Computed values

| crystal | case | functional | remark | harmonic wavenumber [cm⁻¹] |
|---|---|---|---|---|
| otherwise H-covered Si(001)-2×1 | band of the Ge-Cl stretch of Cl bonded to Ge (one mode per cell) at the reacting site after the step SiH3Cl(g) → SiH3* + Cl* (at the two atoms of one dimer (bare Ge and bare Ge)), 2.4 nm² cell | rev-vdW-DF2 | the product may have lower forms | 356 |